DFT results

| Formula | System | Functional | Remark | E_seg (best site, relative to the matching site in bulk CuAl₂, negative if bound) [eV] |
|---|---|---|---|---|
| Ta substituting for Cu at the (101)[010] symmetric tilt grain boundary in θ-CuAl2 | 1.08 solute atoms per nm² | r2SCAN | not checked against measurements; a lower structure of the clean boundary exists | -0.72 |